CuAl2 in I4/mcm, S trapped at a vacancy of Al / PBEsol on rescaled r²SCAN geometries (remark: not checked against measurements) / log10 of the vacancies per host atom needed to trap half of the S (100 °C) -21.4 / log10 of the vacancies per host atom needed to trap half of the S (400 °C) -12.4 / log10 of the vacancies per host atom needed to trap half of the S (800 °C) -8.2
NiSi in Pnma, S trapped at a vacancy of Ni / PBEsol on rescaled r²SCAN geometries (remark: not checked against measurements) / log10 of the vacancies per host atom needed to trap half of the S (100 °C) -27.5 / log10 of the vacancies per host atom needed to trap half of the S (400 °C) -15.4 / log10 of the vacancies per host atom needed to trap half of the S (800 °C) -9.8
scandium trialuminide in Pm3̄m, cubic, S bound to the Sc vacancy / RPBE on rescaled r²SCAN geometries (remark: not checked against measurements) / log10 of the vacancies per host atom needed to trap half of the S (100 °C) -23.4 / log10 of the vacancies per host atom needed to trap half of the S (400 °C) -13.1 / log10 of the vacancies per host atom needed to trap half of the S (800 °C) -8.3
molybdenum in Im3̄m, cubic, S bound to a monovacancy / RPBE on rescaled r²SCAN geometries (remark: not checked against measurements) / log10 of the vacancies per host atom needed to trap half of the S (100 °C) -73.2 / log10 of the vacancies per host atom needed to trap half of the S (400 °C) -41.3 / log10 of the vacancies per host atom needed to trap half of the S (800 °C) -26.5
ruthenium monosilicide in Pm3̄m, cubic, S bound to the Ru vacancy / r²SCAN+rVV10 on rescaled r²SCAN geometries (remark: not checked against measurements; the small cell strains the interstitial, raising its energy) / log10 of the vacancies per host atom needed to trap half of the S (100 °C) -50.5 / log10 of the vacancies per host atom needed to trap half of the S (400 °C) -28.3 / log10 of the vacancies per host atom needed to trap half of the S (800 °C) -18.1
ruthenium monoaluminide in Pm3̄m, cubic, S bound to the Ru vacancy / RPBE on rescaled r²SCAN geometries (remark: not checked against measurements) / log10 of the vacancies per host atom needed to trap half of the S (100 °C) -40.7 / log10 of the vacancies per host atom needed to trap half of the S (400 °C) -23.2 / log10 of the vacancies per host atom needed to trap half of the S (800 °C) -15.1
TiAl in P4/mmm, S trapped at a vacancy of Ti / r²SCAN+rVV10 on rescaled r²SCAN geometries (remark: not checked against measurements; run without spin, though r2SCAN would give the crystal moments) / log10 of the vacancies per host atom needed to trap half of the S (100 °C) -32.4 / log10 of the vacancies per host atom needed to trap half of the S (400 °C) -18.5 / log10 of the vacancies per host atom needed to trap half of the S (800 °C) -12.1
titanium(III) nitride in Fm3̄m, cubic, S bound to the N vacancy / DFT-r2SCAN (remark: not checked against measurements; the small cell strains the interstitial, raising its energy) / log10 of the vacancies per host atom needed to trap half of the S (100 °C) -94.2 / log10 of the vacancies per host atom needed to trap half of the S (400 °C) -51.9 / log10 of the vacancies per host atom needed to trap half of the S (800 °C) -32.2
titanium disilicide in Fddd, orthorhombic, S bound to the Ti vacancy / PBEsol on rescaled r²SCAN geometries (remark: not checked against measurements) / log10 of the vacancies per host atom needed to trap half of the S (100 °C) -36.8 / log10 of the vacancies per host atom needed to trap half of the S (400 °C) -20.8 / log10 of the vacancies per host atom needed to trap half of the S (800 °C) -13.3